Calculated properties

formula; symmetry; functional; result
Co4CuSe8; F-43m; PBEsol+DMFT; "largest screened d-shell local moment in the paramagnetic phase 0.104 μB; largest instantaneous d-shell magnetic moment 1.357 μB; mass enhancement m*/m 1.154"
kosmochlor (CrNaO6Si2); -; PBEsol+DMFT; "largest screened d-shell local moment in the paramagnetic phase 2.943 μB; largest instantaneous d-shell magnetic moment 3.072 μB"